First-principles data

rhombohedral KZn2(BO3)Br2 in R32, No. 155 by r²SCAN => 3p orbital population per K atom (occupied states) 6.0, potassium 3p band centre (filled states only, valence band top at zero) -11.73 eV, 3d orbital population per Zn atom (occupied states) 10, zinc 3d band centre (filled states only, valence band top at zero) -4.18 eV, 2p orbital population per B atom (occupied states) 1.0, boron 2p band centre (filled states only, valence band top at zero) -4.41 eV
trigonal Sr3Ta2MoO9 in P-3m1, No. 164 by r2SCAN+U => shear elastic modulus 88.1 GPa, tensile modulus 228 GPa, Poisson's ratio (μ) 0.29, mass per unit volume 7.24 g/cm³, B 182 GPa, universal anisotropy 0.86
tetragonal Ba2Pd4In3Ga in P-4m2, No. 115 by r²SCAN => Ba 5d PDOS at EF (states/eV/Ba atom) 0.59, Pd 4d PDOS at EF (states/eV/Pd atom) 0.21, In 5s PDOS at EF (states/eV/In atom) 0.079, In 5p PDOS at EF (states/eV/In atom) 0.67, Ga 4s PDOS at EF (states/eV/Ga atom) 0.048, Ga 4p PDOS at EF (states/eV/Ga atom) 0.82
orthorhombic Ti6WRh5 in Cmmm, No. 65 by r²SCAN => average imaginary part of the interband relative permittivity (800–2500 nm) 31
orthorhombic Sr4Pt3Ge in Pmm2, No. 25 by r²SCAN => bulk modulus 48 GPa
monoclinic Fe2Pd5Au2 in C2/m, No. 12 by r²SCAN => heat of formation -0.1 eV per atom
Ba6InGa2 in Immm by r²SCAN => distance between nearest gallium atoms 2.46 Å, Ba–Ga nearest-neighbor distance 3.45 Å, Ba–In nearest-neighbor distance 3.71 Å
Li2VO2F in C2/m by r2SCAN+U => hole effective mass along a 1.7 mₑ, hole effective mass along b 3.3 mₑ
NaTlGeF6 in P312 by r²SCAN => principal component of the electric field gradient at the germanium site 0.41 ×10²¹ V/m², germanium electric field gradient (EFG) asymmetry parameter 0.00, absolute value of the nuclear quadrupole coupling constant of germanium 1.95 MHz, highest NQR transition frequency for Ge 0.325 MHz, principal component of the electric field gradient at the fluorine site 13.4 ×10²¹ V/m², fluorine electric field gradient (EFG) asymmetry parameter 0.10
hexagonal MgHf4InC2 in P-6m2, No. 187 by r²SCAN => mean Bader charge on magnesium atoms 1.12 e, mean Bader charge on hafnium atoms 1.11 e, mean Bader charge on indium atoms -0.92 e, mean Bader charge on carbon atoms -2.32 e
tetragonal CoPd2Pt9 in P4/mmm, No. 123 by r²SCAN => Co spin moment magnitude (with SOC) 2.32 Bohr magnetons
triclinic C14H12O8S in P-1, No. 2 by r2SCAN + spin-orbit coupling => Eg (r2SCAN+SOC) 3.51 eV
HfFeAl in P-62m by r²SCAN => Fe–Al nearest-neighbor distance 2.46 Å, Hf–Fe nearest-neighbor distance 2.72 Å
orthorhombic Sr2Pd5Sn4 in Fmmm, No. 69 by r²SCAN => reflectance at 450 nm 41 %, reflectance at 550 nm 44 %, reflectance at 633 nm 51 %, reflectance at 650 nm 52 %
MnHfSnO6 in P42nm by r2SCAN+U => absolute value of the nuclear quadrupole coupling constant of hafnium 1299 MHz, highest NQR transition frequency for Hf 269 MHz, principal component of the electric field gradient at the tin site 4.39 ×10²¹ V/m², tin electric field gradient (EFG) asymmetry parameter 0.97
monoclinic Tl2Pb3I8 in C2/m, No. 12 by r2SCAN+rVV10 => heat of formation -0.7 eV per atom
CrTi4Se8 in C2/m by r²SCAN (remark: metallic, and in good metals electrons carry most of the heat) => ratio of bulk to shear moduli (K/G) 1.37, longitudinal sound velocity 4.31 km/s, shear sound velocity 2.62 km/s, mean acoustic wave velocity 2.90 km/s, ΘD 313 K, minimal lattice thermal conductivity (k_min) 0.70 W m⁻¹ K⁻¹
RbLa2CuSe3S in Cmcm by HSE => calculated bandgap 1.9 eV
monoclinic Rb2RhCl4F2 in C2/m, No. 12 by r2SCAN+rVV10 => local magnetic moment on Rh 0.56 Bohr magnetons, local magnetic moment on F 0.07 Bohr magnetons
rhombohedral RbCd4P3 in R-3m, No. 166 by r2SCAN+rVV10 => E_hull 0.0 meV/atom, E_coh per atom 2.38 eV per atom, mass per unit volume 5.24 g/cm³
orthorhombic VSbS3 in Pnma, No. 62 by r2SCAN+rVV10 => pressure coefficient of the band gap dE_g/dP 4.8 meV/GPa, calculated V(dE_g/dV) -0.18 eV, calculated volume deformation potential of the minimum direct band gap -0.25 eV, d ln μ/d ln V of the magnetic moment μ 0.18, B 38.7 GPa
orthorhombic Am3CmV4O16 in C222, No. 21 by r²SCAN => effective density of states for holes at T = 300 K 1e+21 per cm³, energy offset ΔE to the next same-spin valence band 0.00 eV, energy spacing ΔE between the α- and β-spin valence-band tops 0.02 eV
La5RhTe4 in I4/mmm by r2SCAN+rVV10 => absorptive part of the interband relative permittivity at 3 eV 7.0, absorptive part of the interband relative permittivity at 5 eV 11
tetragonal Fe2CoSi in P4mm, No. 99 by r²SCAN => Re εr at 633 nm wavelength 3.0, imaginary part of the dielectric function at 633 nm 28
C16H10N2OS in P-1 by r2SCAN+rVV10 shifted to the HSE06 gap => long-wavelength refractive index 1.94, optical dielectric constant 3.76, n at 589 nm 2.09, Δn(λ → ∞) 0.441, birefringence (λ = 589 nm) 0.592, E_onset (direct absorption, α = 1/μm) 2.54 eV
Ti2Fe2Rh2GaAl in P-4m2 by r²SCAN => average volume per atom 13 Å^3/atom
monoclinic Y4ScSe7 in Cm, No. 8 by r2SCAN+rVV10 => mean Bader charge on yttrium atoms 1.92 e, mean Bader charge on scandium atoms 1.74 e, mean Bader charge on selenium atoms -1.35 e
Ca2Au3Ga2 in Cmcm by r²SCAN => reflectance at 450 nm 51 %, reflectance at 550 nm 54 %, reflectance at 633 nm 59 %, reflectance at 650 nm 60 %
monoclinic SrPd2Sn3 in C2/m, No. 12 by r²SCAN => 4d orbital population per Pd atom (occupied states) 9.4, EF-referenced center of mass of the occupied Pd 4d partial DOS -3.34 eV, 5s orbital population per Sn atom (occupied states) 1.5, EF-referenced center of mass of the occupied Sn 5s partial DOS -7.41 eV, 5p orbital population per Sn atom (occupied states) 2.8, EF-referenced center of mass of the occupied Sn 5p partial DOS -3.16 eV
KScSeS in R3m by r²SCAN => electron effective mass for density of states calculations 2.0 mₑ, effective density of states in the conduction band at 300 K 7.2e+19 per cm³, CB1–CB2 separation 1.37 eV, valence-band hole effective mass 0.68 mₑ, valence band DOS mass 1.5 mₑ, effective density of states for holes at T = 300 K 4.5e+19 per cm³
tetragonal CaNi4P3 in P4/mmm, No. 123 by r²SCAN => Re εr at 633 nm wavelength 0.61, imaginary part of the dielectric function at 633 nm 9.3
monoclinic Ta5Rh in C2/m, No. 12 by r²SCAN => 5d orbital population per Ta atom (occupied states) 4.0, EF-referenced center of mass of the occupied Ta 5d partial DOS -2.17 eV, 4d orbital population per Rh atom (occupied states) 8.2, EF-referenced center of mass of the occupied Rh 4d partial DOS -3.38 eV